ThCu2 (space group P6/mmm) / r²SCAN / wavenumber of the most intense Raman band: 193 1/cm
orthorhombic FeSi2 / r²SCAN / wavenumber of the most intense Raman band: 213 1/cm / percentage of the total Raman spectral area in the strongest line: 25 / Raman efficiency (strongest line): 14000 ×10⁻⁹ per cm per sr / Raman scattering efficiency integrated over the whole spectrum: 56000 ×10⁻⁹ per cm per sr / average electronic permittivity εel: 21.00 [expt.: electronic permittivity = 27.6 (298 K)]
TiRhSn (space group Cm) / r²SCAN / wavenumber of the most intense Raman band: 94 1/cm / percentage of the total Raman spectral area in the strongest line: 29 / Raman efficiency (strongest line): 14000 ×10⁻⁹ per cm per sr / Raman scattering efficiency integrated over the whole spectrum: 49000 ×10⁻⁹ per cm per sr / average electronic permittivity εel: 25.06
Sr(NO3)2 (space group Fdd2) / r²SCAN / wavenumber of the most intense Raman band: 1111 1/cm / percentage of the total Raman spectral area in the strongest line: 23 / Raman efficiency (strongest line): 93 ×10⁻⁹ per cm per sr / Raman scattering efficiency integrated over the whole spectrum: 410 ×10⁻⁹ per cm per sr / average electronic permittivity εel: 2.46 [expt.: Sr(NO3)2 (Pa-3): electronic permittivity = 2.46]
Ga2SiS (space group I-42d) / r²SCAN / wavenumber of the most intense Raman band: 197 1/cm / percentage of the total Raman spectral area in the strongest line: 52 / Raman efficiency (strongest line): 3600 ×10⁻⁹ per cm per sr / Raman scattering efficiency integrated over the whole spectrum: 7100 ×10⁻⁹ per cm per sr / average electronic permittivity εel: 10.21
Ba3SiO5 (space group I4/mcm) / r²SCAN / wavenumber of the most intense Raman band: 820 1/cm / percentage of the total Raman spectral area in the strongest line: 30 / Raman efficiency (strongest line): 28 ×10⁻⁹ per cm per sr / Raman scattering efficiency integrated over the whole spectrum: 94 ×10⁻⁹ per cm per sr / average electronic permittivity εel: 3.56
AgCu2NbSe4 (space group P-42m) / r²SCAN+rVV10 and r²SCAN / wavenumber of the most intense Raman band: 235 1/cm / percentage of the total Raman spectral area in the strongest line: 51 / Raman efficiency (strongest line): 2800 ×10⁻⁹ per cm per sr / Raman scattering efficiency integrated over the whole spectrum: 5600 ×10⁻⁹ per cm per sr / average electronic permittivity εel: 6.59
GaVO4 (space group Pnc2) / r²SCAN / wavenumber of the most intense Raman band: 767 1/cm / percentage of the total Raman spectral area in the strongest line: 25 / Raman efficiency (strongest line): 1200 ×10⁻⁹ per cm per sr / Raman scattering efficiency integrated over the whole spectrum: 4900 ×10⁻⁹ per cm per sr / average electronic permittivity εel: 6.23